[HSE06] monoclinic HfO2 (space group #14), Ti_Hf–F_O complex, charge -1, spin 1, on the O site with 3 Hf at a mean 2.08 Å, about C1 symmetry: net unpaired spin on all fluorine atoms combined = 0.04 electrons, net unpaired spin on all hafnium atoms combined = 0.08 electrons, net unpaired spin on all oxygen atoms combined = 0.23 electrons, net unpaired spin on all titanium atoms combined = 1.65 electrons
[DD-PBE0 on HSE06 geometries] rutile TiO2 (space group P42/mnm), F on O's site next to F on O's site, charge +1, spin 1/2, about C1 symmetry (remark: this charge is never the stable one): net unpaired spin on all fluorine atoms combined = 0.00 electrons, net unpaired spin on all oxygen atoms combined = 0.03 electrons, net unpaired spin on all titanium atoms combined = 0.97 electrons
[HSE06] HfZrO4 (space group Pc), F on O's site next to Sc on Hf's site, polar orthorhombic phase, Hf and Zr in alternate (001) planes, charge -1, spin 1/2, on the O site with 2 Hf and 1 Zr at a mean 2.11 Å, about C1 symmetry: net unpaired spin on all fluorine atoms combined = 0.01 electrons, net unpaired spin on all hafnium atoms combined = 0.12 electrons, net unpaired spin on all oxygen atoms combined = 0.29 electrons, net unpaired spin on all scandium atoms combined = 0.00 electrons, net unpaired spin on all zirconium atoms combined = 0.57 electrons
[DD-PBE0 on HSE06 geometries] zinc-blende SiGe (space group F-43m), interstitial F next to interstitial O, an ordered alloy, charge 0, spin 1/2, about Cs symmetry (remark: this charge is never the stable one; sensitive to the k-mesh): net unpaired spin on all fluorine atoms combined = 0.01 electrons, net unpaired spin on all germanium atoms combined = 0.59 electrons, net unpaired spin on all oxygen atoms combined = 0.04 electrons, net unpaired spin on all silicon atoms combined = 0.36 electrons